Simulation summary

- intermetallic Fe2PdNi(100) (space group I4/mmm), 3.6 Å thick film: rMS-RPBEl N(E) within ~0.2 eV of EF 0.797 states/eV per atom, spin polarization ratio near the Fermi energy -62.83 %, maximum local spin moment 3.117 Bohr magnetons
- nickel silicide Ni2Si (space group P-62m), (10-10) face, 16.6 Å thick film: r²SCAN N(E) within ~0.2 eV of EF 0.445 states/eV per atom
- Cs2Ge3Te5 (space group C2/m): PET-OMat-S+D3(BJ) (machine-learned potential) lowest q = 0 optical phonon frequency ν_opt (minus sign if imaginary) 22.40 cm⁻¹
- calcium mercury bromide CaHgBr2 (space group R-3m): PET-OMat-S (machine-learned potential) c11 18.16 GPa, c12 3.90 GPa, c13 0.52 GPa, c33 2.47 GPa, c44 0.12 GPa